Q: What does DFT-HSE06 give for kurgantaite SrCaB$_{5}$O$_{9}$Cl·H$_{2}$O?
A: The electronic dielectric constant is 2.70, the index of refraction is 1.64, the birefringence Δn is 0.032, the below-bandgap Fresnel reflectance is 0.059 and the clamped-ion polarisability is 18.0 Å³ per formula unit.

Task: estimate the DFT-HSE06 result for orthorhombic La$_{3}$CuO$_{2}$S$_{3}$ (Pnma, no. 62).
Answer: electronic dielectric constant 6.19, index of refraction 2.49, birefringence Δn 0.053, below-bandgap Fresnel reflectance 0.182 and clamped-ion polarisability 26.3 Å³ per formula unit

Q: What does DFT-HSE06 give for beta-Zn$_{2}$P$_{2}$O$_{7}$ (C2/m, no. 12)?
A: The electronic dielectric constant is 2.94, the index of refraction is 1.71, the birefringence Δn is 0.027, the below-bandgap Fresnel reflectance is 0.069 and the clamped-ion polarisability is 11.1 Å³ per formula unit.

Task: estimate the DFT-HSE06 result for hexagonal NaSrAs (P-62m, no. 189).
Answer: electronic dielectric constant 7.30, index of refraction 2.70, birefringence Δn 0.011, below-bandgap Fresnel reflectance 0.211 and clamped-ion polarisability 12.9 Å³ per formula unit